Calculated properties

compound & space group & functional & relative spread of the superconducting gap over the Fermi surface (r2SCAN, with any SOC correction) [%] & λ$_{L}$ (clean limit) [nm] & r2SCAN superconducting coherence length in the clean limit, including any spin-orbit correction [nm] & λ⟨ω²⟩ (r2SCAN, with any SOC correction) [meV²] & logarithmic average phonon frequency ω$_{log}$ in r2SCAN, including any spin-orbit correction [meV] \\
\hline
V2BC & Cmcm & r²SCAN & 144 & 59 & 57 & 1128 & 32.3 \\